Computed values

r2SCAN gives H solute at the (10-12)[1-210] symmetrical tilt grain boundary in hcp Ru (one solute atom per 0.69 nm²) (remark: only its sign was checked against measurements) a Rice-Wang embrittlement energy per solute atom, signed negative for embrittlers and positive for cohesion enhancers, solute at its lowest-energy site on either fracture surface of -0.82 eV and a Δ(2γ_int), solute at its most stable site on either fracture surface of -0.19 J m-2.
RPBE//r²SCAN+rVV10 predicts that the reaction Si(nPr)(OMe)3 → Si(nPr)(OMe)2* + OMe* (Si(nPr)(OMe)3 = trimethoxy(propyl)silane) on bare (110) face of tungsten (1.13 nm² cell) (remark: not checked against measurements) has an E(adsorbed products) − E(separated reactants), with the surface annealed of -0.66 eV.
HSE06 gives F on O's site next to a vacancy of O in HfZrO4 in Pc (polar orthorhombic phase, Hf and Zr in alternate (001) planes, charge 0, spin 1/2, on the O site with 2 Hf and 1 Zr at a mean 2.11 Å and the O site with 2 Hf and 2 Zr at a mean 2.19 Å, about C1 symmetry, nucleus: Zr with 6 O at 2.05 to 2.27 Å, 3.53 Å from the atom with the most spin) (remark: hardly checked against measurements for such a metal; much of the isotropic part may be the PAW potential's error; the isotropic part is numerically unsure by about 3 MHz; the orbital term is left out, and may be large; the isotropic part lacks core polarization) a ⁹¹Zr principal hyperfine coupling constant of smallest magnitude of -10.0 MHz, a ⁹¹Zr hyperfine interaction tensor eigenvalue of second-largest magnitude of -13.5 MHz and an A(⁹¹Zr) principal value (largest in magnitude) of -29.1 MHz.
LAK on r²SCAN geometries predicts that an O atom (bonded to 3 In and 1 Zn; 2.90 Å from the defect) at interstitial H (charge -1; as a hydroxyl; nearest metals Zn at 2.3 Å, Ga at 2.4 Å, Zn at 2.7 Å, In at 2.8 Å and Ga at 2.8 Å) in amorphous mixed oxide of indium, gallium and zinc in the atomic proportions 3:1:2 (remark: such values missed their lab check; a learned potential made the glass; it may ionize in a larger cell; metals trap two of the electrons, and in HSE06 such forms are almost never as stable as charge +1; includes a lasting rearrangement of the glass) has a C_Q (e²qQ/h) of ¹⁷O of 1.55 MHz.
r²SCAN+rVV10 predicts that the Al(111)/w-Al0.67Sc0.33N(0001)/Al(111) capacitor in short circuit (8 cation planes thick, ordered alloy with zigzag chains of the rarer cation, fcc Al strained to fit the film, abrupt single-domain model, with 1/3 O added for each outermost cation at its top interface, polarized toward the top interface, planes counted from the interface that the polarization points away from) (remark: not checked against measurements; an electrode reconstructed) has an out-of-plane component of the cation–anion relative polar displacement for cation layer 7 of 0.49 Å and an out-of-plane component of the cation–anion relative polar displacement for cation layer 8 of 0.51 Å.
PBEsol predicts that Zr3As2 in Pnma, #62 (r2SCAN structure, axes b < c < a) has a ballistic-limit conductance per cross-sectional area, current crossing the (111) plane of 0.233 ×10¹⁵ S/m².
optB88-vdW//r²SCAN+rVV10 predicts that the reaction OH* + CF3COOH → O2CCF3* + H2O on amorphous Al2O3 surface with an OH density of 7.2 nm⁻² (1.11 nm² cell) (remark: not checked against measurements; one patch of a glass that a learned potential made; the slab has a lower form) has a reaction energy from the separated reactants to the adsorbed products of -1.29 eV, an overall energy change of reaction from isolated reactants to isolated products of 0.09 eV and a desorption energy E_des of the gas-phase product of 1.39 eV.
rev-vdW-DF2 predicts that HMe-amd adsorbed on Ir(111) (HMe-amd: N,N'-dimethylacetamidine) has a shortest N-Ir distance (adsorbate N, surface Ir) of 2.09 Å, a shortest C-Ir distance (adsorbate C, surface Ir) of 2.08 Å, a longest C-N bond length in the adsorbate of 1.54 Å and a C–C bond length in the adsorbate of 1.52 Å.
HSE06 predicts that Re on Mg's site in MgO in Fm-3m (with the pure elements as reservoirs) (remark: a hybrid suits this metal reservoir poorly; not checked against measurements) has a defect formation energy of the 0 charge state for E_F at the valence band edge of 7.26 eV and a defect formation energy of the -1 charge state for E_F at the valence band edge of 12.78 eV.
r²SCAN on HSE06 geometries predicts that Cr on Hf's site in monoclinic HfO2 in P21/c (charge +2, spin 1, about C1 symmetry, nucleus: O with 3 Hf at 2.05 to 2.14 Å, 5.23 Å from the atom with the most spin) (remark: a lower, rearranged state exists) has a quadrupolar coupling constant χ of oxygen-17 of -1.14 MHz and an integrated spin magnetization in the atom's Voronoi volume of 0.111 electrons.
PBEsol + non-self-consistent spin-orbit coupling on rescaled r²SCAN geometries gives a freestanding [10-10]-oriented nanowire, 0.65 nm in diameter, of tungsten monocarbide (WC) in P-6m2, #187 (16 atoms per repeat, as W8C8, 300 K, current along the wire) (remark: not checked against measurements; functionals differ widely on its moments; gapped, so only thermal carriers conduct and the value is very unsure) a ballistic conductance of 0.0293 G₀, a ballistic conductance per unit cross-sectional area of 0.0069 ×10¹⁵ S/m², a ratio of ballistic conductance per cross-sectional area to that of the bulk of 0.0232 and a conductivity relative to bulk at the same constant relaxation time of 0.0062.
r²SCAN+rVV10 gives an isolated slab of 4 cation layers cleaved from bulk rutile TiO2 (P42/mnm) along the (110) plane (2×1 cell, with 2 × (O replaced by NH) on each face per 38 Å² cell) (remark: not checked against measurements; these methods wrongly put other TiO2 phases below rutile) an energy relative to the bulk rutile (P42/mnm) phase and free NH3 and H2O at 0 K of 507.2 meV per cation.
RPBE gives the Al-rich antiphase boundary on (1 0 0) with displacement vector 1/2[1 -1 1] in CsCl-type OsAl (remark: not checked against measurements) a γ_APB at μ_Al = μ_Al(elemental) of -1.146 J m-2.
PBEsol + Landauer transport predicts that Si substituting for Co at the asymmetric 61.9° grain boundary (1 -5 5)/(-7 -1 1) (Σ17) in fluorite CoSi2 (lowest arrangement found, 3.96 antisite atoms per nm²) (remark: the same calculation in r2SCAN missed its lab check on pure metals' clean boundaries; includes any change in the boundary's own structure; may not be converged) has a segregation-induced change in GB specific resistance of -0.72 fΩ m².
r2SCAN predicts that an O atom (bonded to 1 In, 1 Ga and 1 Zn; 3.27 Å from the defect) (the higher in coupling of 2 such) at an O vacancy (charge 0; the missing O was bonded to 1 In, 1 Ga and 2 Zn; nearest metals Zn at 1.4 Å, Zn at 1.7 Å, In at 2.3 Å, Ga at 2.7 Å and Ga at 3.1 Å) in a-InGaZnO4 cooled at a rate of 3 × 10¹² K/s (remark: such values missed their lab check; a learned potential made the glass; includes a lasting rearrangement of the glass) has a C_Q (e²qQ/h) of ¹⁷O of 3.99 MHz and a quadrupole asymmetry parameter η of 0.85.
PBEsol ΔSCF on r²SCAN+rVV10 geometries gives a surface Rh atom (bonded to 9 Rh, and to C and Mo of the adsorbate; 0.2 Å above the adsorbate-free surface's top heavy atom; one of 4 alike) beside reacted Mo(CO)6 (split into C4MoO4 (on Rh) and 2 × CO (on Rh)) on bare Rh(111) (coverage 1.01 per nm²) (remark: its lab check passed, but had no case like this; other products may be lower) a Rh 3d5/2 core-level binding energy relative to E_F (calibrated against one experimental peak) of 306.90 eV and a Rh 3d5/2 BE shift from the substrate signal of -0.32 eV.
PBE0-D3(BJ) predicts that the gas-phase reaction RuCpI(CO)2 → RuI(CO)2 + Cp has a r_min(Ru–C), leaving ligand, reactant of 2.211 Å, a longest Ru-C bond length to the leaving ligand in the reactant of 2.261 Å, a total Wiberg-Mayer bond index to the leaving ligand of 1.31, a net charge on the dissociating ligand in the undissociated reactant from Bader analysis of -0.09 e and an electronic dissociation energy to unrelaxed fragments of 489 kJ/mol.
ωB97X-D3(BJ) predicts that gaseous W(CO)5⁺ (doublet, cation of: pentacarbonyltungsten) has a minimum center–ligand bond length r(W–C) of 2.006 Å, a maximum W–C distance (central atom to ligand) of 2.108 Å, a smallest angle subtended at tungsten by two bonded carbon atoms of 84 deg and a maximum C–W–C valence angle of 179 deg.
RPBE//r²SCAN+rVV10 gives the etch step *PtCl3 + *Cl → PtCl4(g) (the Pt is an adatom, and takes Cl from the terrace) on Pt(111) with a terrace Cl coverage of 5.6 nm⁻² (1.07 nm² cell) (remark: not checked against measurements; its electronic state is in doubt; the open-shell product is less sure) a reaction energy including product desorption of 1.73 eV, a desorption energy of the product molecule of 1.31 eV and a desorption energy of the gaseous product from its lowest adsorbed form found of 1.36 eV.
rev-vdW-DF2 on r²SCAN+rVV10 geometries gives the reaction Si-O + NH3 → Si-NH2 + H-O of one molecule with one Si-O bond in SiO2 (amorphous, ordinary density, from bond switching) (at the bond with the lowest transition state found) (remark: barely checked against measurements; the glass is a bond-switching model; probably about 0.2 eV too low, to judge by coupled cluster on molecules) a reaction barrier measured from the molecule's most stable state beside the bond of 0.95 eV.
r²SCAN+rVV10 gives an As_S center in ordered GeSe0.75S0.25 in P-1, #2 (an ordered alloy) a d_min(As–Ge), q = 0 of 2.51 Å, an arsenic displacement from the lattice site in the 0 charge state of 0.27 Å, a d_min(As–Ge), q = -1 of 2.52 Å and an arsenic displacement from the lattice site in the -1 charge state of 0.17 Å.
CCSD(T)//PBE0-D3(BJ) gives the gas-phase reaction Al2(CH3)6 → 2 Al(CH3)3 (remark: not checked against measurements) a heat of dissociation at 298 K of 85.3 kJ/mol.
TASK on r²SCAN geometries gives GaN:Ge (P6_3mc, N_Ge = 9.2×10²⁰ cm⁻³, substitutional on 2.08% of the Ga sublattice) (periodic array of neutral dopants, at the undoped r2SCAN lattice, no spin-orbit coupling) (remark: the same calculation in HSE06 missed its lab check) a theoretical change in E_g on adding as many electrons to the undoped host in jellium of -0.034 eV, an increase in the optical gap ΔE_g,opt (undoped host, equal electron density in jellium) of 1.285 eV, an electron optical effective mass (undoped host, same electron concentration, jellium background) of 0.405 m0 and a bare free-carrier plasmon energy of the impurity-free host with the same number of added electrons in jellium of 1.76 eV.
harmonic transition-state theory on optB88-vdW//rev-vdW-DF2 predicts that the reaction SiBr* + H* → HBr* + Si* on Si-terminated C54-TiSi2(111) (remark: the same calculation in rev-vdW-DF2 missed its lab check on barriers; the surface itself rearranges; only an estimate, as no saddle converged) has a log10 k_b (s⁻¹ per site, unit coverages) at 300 °C of 9.3.